Calculated properties

Formula; Method; Result
insertion of BF into the H3Si–OH bond; MP2 (PySCF); "complex binding energy 3.85 kJ mol⁻¹; activation barrier for insertion 30.65 kJ mol⁻¹; reaction energy E_rxn -240.30 kJ mol⁻¹"
O* on strained Ru(0001) (ε = +7%); PET-MAD (a learned potential); "E_ads(O) at 1/4 ML -4.13 eV; adsorption energy of oxygen on increasing the coverage from 1/4 to 1/2 ML -3.58 eV; differential adsorption energy of oxygen on going from 1/2 to 1 monolayer -2.99 eV; O–surface stretching frequency at 1/4 ML 445 1/cm"
O hopping along Si²⁺-NH(for O)-Si⁴⁺ at a Si(001)/SiO2 interface, model B (across 22: Si-O-Si 151°); PET-MAD (a learned potential); "formation energy referenced to the atom in crystalline Si 2.61 eV; migration barrier Em 1.23 eV"
Al for Si in plane 1 (site 2, with 1 Ti, 2 Ge and 2 Si as neighbours) at a contact of amorphous Ti0.50(Si,Ge)0.50 on Si0.5Ge0.5, sample 9; a tunnelling model on HSE06 with spin–orbit coupling; log₁₀ of contact resistivity ρc in Ω-cm² -8.89
Σ13(510) copper grain boundary; LDA (SIESTA, on a learned potential's structure, single-ζ); grain boundary specific resistivity 0.1062 fΩ m²
In-doped a-Ni0.50Si0.50/Si contact (sample 3, dopant on Si site 2 in plane 3, with 4 Si neighbors); r2SCAN (VASP, relaxed, spin orbit: False); "E_seg (bulk → site) -0.108 eV; change in electron Schottky barrier height 0.125 eV; excess volume introduced by the dopant 1.24 Å³"
a (10-11) grain boundary in Ru with C in hole 1 and C in hole 2; PET-MAD (a learned potential); "mean segregation energy ΔE_seg per point defect -0.213 eV; grain boundary excess energy -0.118 J/m^2; excess volume per unit grain boundary area 0.978 Å"
substitutional Sb at Ge site 20, coordinated by 7 Ti, 1 Ge and 1 Si, on the film side of the a-Ti0.50(Si,Ge)0.50/Si0.5Ge0.5 interface (wide sample 6); a tunnelling model on r2SCAN (VASP, relaxed, spin orbit: False); log₁₀ of contact resistivity ρc in Ω-cm² -8.84
O2 on (0001)-oriented zirconium with an oxygen adlayer of 1/2 monolayer; PET-MAD (a learned potential); "activation barrier for dissociation of O2 0.00 eV; energy of dissociative adsorption of O2 -13.5 eV"
O hopping along Ge(for Si⁴⁺)-CH2(for O)-Si⁴⁺ in amorphous SiO2, model B (across 24: Si-O-Si 135°) at -2.1% strain; PET-MAD (a learned potential); "energy difference for the hop (final minus initial) -0.589 eV; migration barrier Em 1.95 eV"
B-doped a-Zr0.50Si0.50/Si contact (sample 3, dopant on Si site 1 in plane 1, with 4 Si neighbors); PET-MAD (a learned potential, unrelaxed); E_seg (bulk → site) -0.00342 eV
P migration along O-Si⁴⁺-O at the Si(110)/SiO2 interface (model C, around site 12, Si-O-Si angles 136° and 130°); PET-MAD (a learned potential); "formation energy referenced to the atom in crystalline Si 5.45 eV; energy difference for the hop (final minus initial) -1.43 eV"
S-doped Cu Σ5(310) GB (tight-site substitution, 2× cell); PET-MAD (a learned potential); "mean segregation energy ΔE_seg per point defect -0.749 eV; grain boundary excess energy 0.652 J/m^2; excess volume per unit grain boundary area 0.609 Å"
Ge migration along the Si⁰–Si³⁺–O path at the Si(001)/SiO2 interface (model A, entry 2, Si–Si = 2.33 Å, Si–O–Si = 124°); PET-MAD (a learned potential); "energy difference for the hop (final minus initial) 0.568 eV; migration barrier Em 1.33 eV"
silicon migration across the 151° Si⁴⁺–O–Si⁴⁺ bridge (no. 44) in model B of SiO2 glass strained by +12.0%; PET-MAD (a learned potential); "energy difference for the hop (final minus initial) -0.211 eV; migration barrier Em 1.89 eV"
Sb for Si in plane 2 (site 1, with 4 Si as neighbours) at a contact of amorphous Ti0.50Si0.50 on Si, sample 10; PET-MAD (a learned potential, unrelaxed); E_seg (bulk → site) -0.121 eV
P-doped a-Ti0.33Si0.67/Si contact (sample 1, dopant on Si site 1 in plane 5, with 4 Si neighbors); r2SCAN (VASP, relaxed, force limit: 0.01); "E_seg (bulk → site) -0.35 eV; change in electron Schottky barrier height -0.994 eV; excess volume introduced by the dopant -0.646 Å³"
Σ5(310) boundary in rhodium with S occupying interstice 1 and H occupying interstice 2; PET-MAD (a learned potential); "mean segregation energy ΔE_seg per point defect -1.11 eV; excess volume per unit grain boundary area 0.779 Å"
C hopping along O-Si⁴⁺-O at a Si(110)/SiO2 interface, model D (around 18: Si-O-Si 130° and 127°); PET-MAD (a learned potential); "formation energy referenced to the atom in crystalline Si 4.53 eV; energy difference for the hop (final minus initial) -0.309 eV"
H jump along Si⁰–Si³⁺–O at Si(110)/SiO2 (model H, entry 52, d_Si–Si = 2.31 Å, θ_Si–O–Si = 146°); HSE06 (CP2K, on a learned potential's structure); "energy difference for the hop (final minus initial) 0.274 eV; migration barrier Em 1.43 eV"
(10-11) grain boundary in Ru with interstitial O at site 2; PET-MAD (a learned potential, grain ang: 18, relaxed ang: 13); "mean segregation energy ΔE_seg per point defect -1.39 eV; grain boundary excess energy -1.30 J/m^2; excess volume per unit grain boundary area 0.615 Å"
O adlayer formed by exposing a monolayer of Pt on Ir(111) to 300 langmuir of O2 at 600 K; r2SCAN (VASP); "differential E_ads(O) at final coverage -0.727 eV; average oxygen chemisorption energy -0.66 eV"
B hopping along O-Si⁴⁺-O in amorphous SiO2, model B (around 107: Si-O-Si 143° and 138°) at +8.0% strain; PET-MAD (a learned potential); "energy difference for the hop (final minus initial) -2.10 eV; migration barrier Em 0.232 eV"
oxygen on a monolayer of Pt on Pd on Pt(111) at +2% strain; r2SCAN (VASP, free layers: 2, k points: 12, layers: 4, spin orbit: False); "E_ads(O) at 1/4 ML -1.47 eV; adsorption energy of oxygen on increasing the coverage from 1/4 to 1/2 ML -0.882 eV; work function at 1/4 ML relative to the clean surface 0.07 eV; O–surface stretching frequency at 1/4 ML 419 1/cm"